{"compound": "Bi2SeS3", "space_group": "Cm", "method": "r2SCAN+rVV10", "remark": "doubtful: it includes the strain energy of another functional's geometry", "formation energy [eV/atom]": -0.41}